At the transition-state theory on r2SCAN+rVV10 level, the reaction Ru(tmm)(CO)3 → Ru(tmm)(CO)2* + CO (Ru(tmm)(CO)3 = tricarbonyl(trimethylenemethane)ruthenium) at a full inhibitor layer of methanesulfonic acid (bound by MeSO3H + OH* → CH3SO3* + H2O; 3.4 per nm²), less one molecule per cell, on non-crystalline SiO2 with 4.1 surface OH groups per square nanometer (A = 1.45 nm², P = 10 Pa) (remark: not checked against measurements; a product has no bond to the surface, and might desorb; one patch of a glass that a learned potential made; the slab has a lower form; with estimated vibrations) shows a log10(r_net / s⁻¹) per site at 150 °C, competing reactions neglected of -16.4, a log10(r_net / s⁻¹) per site at 250 °C, competing reactions neglected of -13.6 and a log10(r_net / s⁻¹) per site at 350 °C, competing reactions neglected of -11.7.
At the DFT (PBEsol) level, copper at the Σ9 (114)[1-10] symmetric tilt grain boundary in bcc molybdenum (one solute per 0.84 nm² of boundary area) (remark: only its sign in r2SCAN was checked against measurements) shows a Δ(2γ_int) per solute atom in the Rice-Wang model, solute at its most stable site on either fracture surface (negative = embrittling) of -0.60 eV.
According to RPBE, a single Ru adatom on Cu(111) with Mn in a quarter of its top layer (remark: the same calculation in r2SCAN+rVV10 missed its lab check on metal adatoms; the program warned about an electronic state; functionals disagree on its spin; the added element's arrangement is assumed) has an adsorption energy referenced to the isolated gas-phase atom (negative if bound) of -3.325 eV.
At the DFT (PBEsol) level, silicon on W sites in the tetragonal WSi2(110) / Ta-terminated WC-type TaN(0001) coincidence interface (antisite coverage of 1 per 0.71 nm², lattice matching 4:9 (surface cells), θ = 0.2°, ε(TaN) = 3.1%, 2.3%) (remark: not checked against measurements; an idealized interface, with no sites tried inside the TaN) shows an E_seg,min (from a substitutional site in bulk WSi2, negative if bound) of -3.69 eV.